DFT results

- (100)-oriented tetragonal Pt5NiGeSi2 surface in I-4m2, tetragonal, slab thickness = 7.8 Å: vdW-DF2 calculated band gap 0.00 eV
- monoclinic Y4GaTeSe2 in P2/m, monoclinic, tin dopant on a gallium site (Sn_Ga), on 1 of 4 sublattice sites: DFT-r2SCAN density of states within about 0.4 eV of the Fermi level 0.341 states/eV per atom
- monoclinic GaAlPSb in Cm, monoclinic: r2SCAN+SOC calculated band gap 0.50 eV
- tetragonal Ba2Zn3In4Sn in P-4m2, tetragonal, neutral vacant zinc site (Va_Zn) (5-fold site), 30-site supercell, all Δμ = 0 relative to the elemental phases: DFT-PBEsol formation energy 0.32 eV